First-principles data

formula & space group & case & method & remark & result \\
\hline
ordered ZnSe0.2Te0.8 & Cm, monoclinic & - & HSE & - & calculated minimum direct band gap 2.116 eV \\
SrMgS2O8 & R-3 & neutral O interstitial, 48-atom cell, from the pure elements & GGA-PBEsol & - & formation enthalpy 2.68 eV \\
ordered Mg0.5Hg0.5Te & I-42d, tetragonal & As_Te, sublattice concentration 1/20 & r²SCAN & - & ΔE_sub 1.56 eV \\
Hg4 Mg1 Se1 Te4 & Imm2, orthorhombic & (100) surface, t_film = 9.1 Å & HSE & - & calculated bandgap energy 1.48 eV \\
Co1 Ge4 Ni6 & P3m1, trigonal & neutral V_Ge (next to 10 Ni), 33-site supercell & GGA-PBEsol & - & density of states within about 0.4 eV of the Fermi energy 0.736 states/eV per atom \\
hexagonal FeGe & P6/mmm & (10-11) surface, 7.7 Å film & GGA-PBEsol & - & surface formation energy 2.16 J/m^2 \\
Hf11 In16 Y1 & Cmmm, orthorhombic & - & GGA-PBEsol & - & density of states within about 0.4 eV of the Fermi energy 0.653 states/eV per atom \\
Mo1 Nb1 P3 Ta1 & Amm2, orthorhombic & - & r²SCAN & - & density of states within about 0.2 eV of the Fermi energy 0.289 states/eV per atom \\
In3 La1 Sc2 & P4/mmm, tetragonal & - & HSE & - & density of states within about 0.2 eV of the Fermi energy 0.454 states/eV per atom \\
ordered Ta0.5Nb0.5C & P2/m, monoclinic & neutral V_C (site 3 of 4), 24-atom cell, chemical potentials of the pure elements & PET-OMat-S (machine-learned potential) & - & formation enthalpy 0.15 eV \\
Al4 Cu1 Mo1 & I4/mmm, tetragonal & neutral V_Mo, 24-atom cell, chemical potentials of the pure elements & HSE & doubtful: it includes the strain energy of another functional's geometry & formation enthalpy 4.19 eV \\
ordered Sn0.4375Ge0.4375Si0.125 & P3m1, trigonal & In_Ge (site 3 of 7), sublattice concentration 1/21 & r2SCAN+rVV10 & - & ΔE_sub 0.49 eV \\
Fe6 P4 Zr1 & P-6m2, hexagonal & neutral V_P (6-fold site), 33-atom cell, chemical potentials of the pure elements & MS0 & doubtful: it includes the strain energy of another functional's geometry & formation enthalpy 2.42 eV \\
Mg2Pb3S3Se2 & R-3m & (11-20) surface, 6.0 Å film & AM05 & - & IP 4.36 eV \\
ZrIrAs & P-62m & (10-10) surface, 11.4 Å film & GGA-PBEsol & - & surface formation energy 1.99 J/m^2 \\
Al2SiTe & I-42d & (110) surface, 18.9 Å film & optB88-vdW & - & electron affinity (EA) 4.28 eV \\